DFT results

- FeCo6Ga5 (Cmmm): DFT (r2SCAN) ρ_calc 9.01 g/cm3, energy relative to competing phases 20 meV/atom, E_coh 4.12 eV atom⁻¹, total density of states (TDOS) at E_F 0.31 per eV per atom
- Sc5Sb2Te2 (Cmce): r2SCAN+rVV10 cell volume per atom 23.4 Å³ per atom
- calcium copper tin oxide CaCu3Sn4O12 (Im-3, No. 204): hybrid DFT (HSE06) enthalpy of formation -1.53 eV atom⁻¹
- indium zirconium nitride InZr3N2 (P63/mmc, No. 194): DFT (PBEsol) ρ_calc 7.56 g/cm3, energy relative to competing phases 28 meV/atom, total density of states (TDOS) at E_F 0.55 per eV per atom
- lutetium magnesium telluride Lu2MgTe4 (Fd-3m, No. 227), (100) surface plane: r2SCAN+rVV10 surface formation energy 0.62 J/m²
- Ba3ZnSb2O9 (P63/mmc, No. 194): hybrid DFT (HSE06) N_v*K* (electrons, HSE06) 1, HSE06 electron effective mass along the lightest direction 0.33 m_e, HSE06 electron effective mass along the heaviest direction 0.34 m_e, smallest HSE06-calculated vertical energy difference between the electron band and the next band near the CB edge 0.77 eV, assured n-type complexity factor calculated with the HSE06 hybrid functional 1, assured electron DOS mass m_de calculated with the HSE06 hybrid functional 0.32 m_e
- palladium gallium germanide Pd4GaGe (Pnma, No. 62): DFT (r2SCAN) enthalpy of formation -0.56 eV atom⁻¹
- luzonite-type In0.25Ga0.75P: DFT (r2SCAN) hydrogenic donor binding energy 15.6 meV, effective donor Bohr radius a_D 38.9 angstrom, ε_static (point-charge screening) 11.9